Computed values

DFT (PBEsol) predicts that CaPbZrTiO₆ in Amm2 (remark: doubtful) has an electron effective mass of 0.91 m₀.
DFT (PBE) gives Na2ZnTe2 in P21/c an electron effective mass of 0.17 m₀.
DFT (PBE) predicts that AgMnAsS3 in Cc (on the lattice of AgHgAsS3) (remark: doubtful) has an electron effective mass of 1.90 m₀.
DFT (PBE) predicts that B₄SbP₃ in P4̄3m (biaxially strained by +1% in the (110) plane) has an electron effective mass of 0.32 m₀.
DFT (PBE) gives MgCdSn₂O₆ in R3 (under uniaxial strain of +3% in the [0001] direction) an electron effective mass of 0.22 m₀.
DFT (PBEsol) predicts that CaZrO₂I₂ in P4mm has an electron effective mass of 0.76 m₀.
DFT (PBEsol) gives BeZn3S4 in P3m1 an electron effective mass of 0.21 m₀.
DFT (r2SCAN) gives HfSiC₂ in P3m1 (under uniaxial strain of -2% in the [0001] direction) an electron effective mass of 0.32 m₀.
DFT (LDA) predicts that Zn₂SnSiO₆ in R3 (biaxially strained by +3% in the (112̄0) plane) has an electron effective mass of 0.24 m₀.
DFT (LDA) gives NaZnCO₃F in P6̄m2 an electron effective mass of 0.43 m₀.
PBE+D3(BJ) gives Cs₂HgSe₂ in Pbam an electron effective mass of 0.44 m₀.
DFT (PBEsol) gives ordered Sn₀.₅Si₀.₅Se₂ in C2 (biaxially strained by -3% in the (010) plane) an electron effective mass of 0.33 m₀.
DFT (PBE) gives InGaAlN₃ in P3m1 an electron effective mass of 0.14 m₀.
r2SCAN+D3(BJ) gives In3GaTe2Se2 in P3m1 an electron effective mass of 0.11 m₀.
DFT (r2SCAN) predicts that ZrOS in P213 has an electron effective mass of 0.96 m₀.
rev-vdW-DF2 predicts that LiOH (lithium hydroxide) in P4/nmm (biaxially strained by -1% in the (001) plane) (remark: doubtful: the differences between the cells may be largely numerical noise or rounding) has an electron effective mass of 0.69 m₀.